Formula & Symmetry & Case & Method & Remark & Result \\
\hline
tetragonal Al$_{3}$Ru$_{2}$ & No. 139 & isolated [100] nanowire with a diameter of 0.63 nm, made, 7-atom Al$_{4}$Ru$_{3}$ repeat unit & PBEsol on rescaled r2SCAN geometries & its moments gain little, and may vanish with more k-points & density of states at the Fermi level 1.13 states/(eV atom) \\
tetragonal Al$_{3}$Os$_{2}$ & No. 139 & free-standing (001) slab, 2.83 nm thick,, 20 atomic planes, both surfaces ending in Al 1.26 Å above the adjacent Os plane as cut & RPBE on rescaled r2SCAN geometries & - & density of states at the Fermi level 0.301 states/(eV atom) \\
cubic copper & No. 225 & randomly distributed Zn_Cu substitutional defects, 12.0 defects per 100 lattice sites & GGA-PBEsol & - & density of states at the Fermi level 0.29 states/(eV atom) \\
Zr3Al & Pm-3m & randomly placed Al vacancies, 5.8 per 100 lattice sites, or 23% of the Al sites & r2SCAN on PBEsol geometries & - & density of states at the Fermi level 0.76 states/(eV atom) \\
Ag & Fm-3m & free-standing 0.71 nm thick (111) film, 3 atomic layers, with 6.9 Cl atoms/nm² adsorbed in an ordered layer on the top face & PBEsol on rescaled r2SCAN geometries & - & DOS at E$_{F}$ per conductor atom 0.442 states/(eV atom) \\
orthorhombic nickel monosilicide & No. 62 & randomly distributed Rh_Ni substitutional defects, Ni-site fraction 6%, overall site fraction 3.1/100 & LDA on PBEsol geometries & - & density of states at the Fermi level 0.27 states/(eV atom) \\
cubic titanium nitride & No. 225 & free-standing (100) slab, 1.06 nm thick,, slab of 5 atomic layers, ordered N adlayer (5.6 atoms/nm²) on the top surface & r²SCAN & the adsorbed layer is unstable against desorbing as molecules & DOS at E$_{F}$ per conductor atom 0.375 states/(eV atom) \\
Ti$_{54}$Al$_{36}$O$_{10}$ in the amorphous state & - & melted and then quenched & LDA on PBEsol geometries & a learned potential made the glass & density of states at the Fermi level 0.87 states/(eV atom) \\
tetragonal HfAl$_{3}$ & No. 139 & isolated [001] nanowire with a diameter of 0.63 nm, made, Al3Ti-type (D022), 16 atoms per axial period, composition Al$_{12}$Hf$_{4}$ & PBEsol on rescaled r2SCAN geometries & partly reconstructed from the ideal cut & density of states at the Fermi level 0.561 states/(eV atom) \\
cubic AlSc & No. 221 & isolated [111] nanowire with a diameter of 0.58 nm, made, 8-atom Al$_{4}$Sc$_{4}$ repeat unit & PBEsol on rescaled r2SCAN geometries & partly reconstructed from the ideal cut & density of states at the Fermi level 1.09 states/(eV atom) \\
cubic aluminum & No. 225 & randomly distributed Cu_Al substitutional defects, 12.0 defects per 100 lattice sites & r2SCAN on PBEsol geometries & - & density of states at the Fermi level 0.36 states/(eV atom) \\
Ta & Im-3m & randomly placed Br atoms on Ta sites, 3.0 per 100 lattice sites & GGA-PBEsol & - & density of states at the Fermi level 1.2 states/(eV atom) \\
trigonal ditantalum nitride & No. 164 & free-standing (0001) slab, 1.96 nm thick,, 12 atomic planes, both surfaces ending in Ta 1.26 Å above the adjacent N plane as cut & PBEsol + non-self-consistent spin-orbit coupling on rescaled r2SCAN geometries & - & density of states at the Fermi level 0.519 states/(eV atom) \\
tetragonal copper dialuminide & No. 140 & free-standing (100) slab, 1.1 nm thick,, ordered oxygen adsorption at 3.5 atoms/nm² on the upper face of a slab of 11 atomic planes, each side ending in Al initially 1.09 Å from the Al plane beneath & PBEsol on rescaled r2SCAN geometries & partly reconstructed from the ideal cut & DOS at E$_{F}$ per conductor atom 0.288 states/(eV atom) \\
cubic nickel monoaluminide & No. 221 & randomly distributed Nb_Al substitutional defects, 6% Al-site defects, equivalent to 2.8 in every 100 lattice sites, spins initialized ferromagnetically & LDA on PBEsol geometries & - & density of states at the Fermi level 0.42 states/(eV atom) \\
TaN & P-6m2 & free-standing 1.3 nm thick (0001) film, 9 atomic layers, both faces Ta-terminated, with 6.7 Cl atoms/nm² adsorbed in an ordered layer on the top face & PBEsol on rescaled r2SCAN geometries & a slightly lower magnetic state may exist & DOS at E$_{F}$ per conductor atom 0.217 states/(eV atom) \\